1. LiV₂O₄ in Imma, #74: r²SCAN+U bulk modulus B 131 GPa